Simulation summary

We ran EAM (force field) on Zr3PdNiCuAl3 in P-6 (+1.5% biaxial strain in the (11-20) plane, other dimensions held) (remark: doubtful: it relaxed to a cell whose proportions differ from the given one's by over 8%) and found that its energy difference ΔE with respect to the unstrained lattice is 5.805 meV per atom and its average in-plane stress (tensile positive) is 3.426 GPa. We ran GGA-PBEsol on trigonal ordered Sn0.125Ge0.8125Si0.0625 in No. 156 (shear strain of +3.6% between the [0001] and [11-20] directions) and found that its energy difference ΔE with respect to the unstrained lattice is 3.467 meV per atom and its stress in shear is 1.255 GPa.